DFT results

crystal  system  functional  zero-point correction to the co-adsorption energy of both molecules before reaction [eV]  zero-point correction to the reaction energy (from the separated reactants to the separated products) [eV]
α-cristobalite SiO2(101) with 4.9 single silanols per nm²  reaction O-H* + SiMe3(OMe) + NH3 → O-SiMe3* + MeOH + NH3 (first ligand exchange), 1.63 nm² cell  r2SCAN+rVV10  0.11  0.02